Calculations on AgMg5 (P-62m) with r2SCAN yield a CIELAB lightness L* of 95, a colour parameter a* of 0.00, a CIELAB b* of -1 and a CIELAB chroma of 1.